First-principles data

compound  symmetry  method  shear modulus (VRH average) [GPa]  E_Hill [GPa]  single-crystal elastic constant C11 [GPa]  single-crystal elastic constant C12 [GPa]  single-crystal elastic constant C44 [GPa]  ν (Hill average)
cubic LiScAgAl  F4̄3m, cubic  DFT (LDA)  58.27  143.9  133.5  68.78  86.36  0.235